Calculated properties

We ran vdW-DF2 on WSnS₃Te (010) in Imm2 (8.7 Å thick layer) and found that its theoretical minimum direct energy gap is 0.441 eV.
When Sc₄PdGa₃ (110) in P4/mmm (9.4 Å thick layer) is calculated with HSE06, the theoretical bandgap energy is 0.00 eV.
We ran MACE-MPA-0 (machine-learned potential) on Ta₆Mo₅Co (001) in Immm (20.2 Å thick layer) and found that its surface energy per unit area is 2.83 J/m^2.
We ran r²SCAN+SOC on Li substituting for Ag in AgIn in P6/mmm (1 in 18) and found that its density of electronic states g(E) within roughly 0.4 eV on either side of the Fermi level is 0.344 states/eV per atom.